Calculated properties

compound & symmetry & functional & remark & formation energy [eV per atom] \\
\hline
Sc2KRbS4 & P-6m2 & DFT (PBEsol) & - & -1.81 \\
InAgPdPt & Pmmm & DFT (PBEsol) & - & -0.37 \\
Pb5MgSeTe5 & P3m1 & HSE06 hybrid DFT & - & -0.56 \\
Nb5Pt & C2/m & WC & doubtful: it includes the strain energy of another functional's geometry & -0.25 \\
Ag2InH5 & Cmcm & DFT (PBEsol) & - & 0.34 \\
B13O2 & R-3m & RPA@r2SCAN & - & -0.10 \\
AlKTe2 & Cccm & AM05 & doubtful: it includes the strain energy of another functional's geometry & -0.75 \\
Pt2Sn2TiSe10 & C2/m & rev-vdW-DF2 & - & -0.50 \\